DFT results

Y5Zr3N8 (No. 166), interstitial As atom (As_i) / r²SCAN (remark: with one N atom pushed out of its site) / volume that one added As atom takes up 32.8 Å³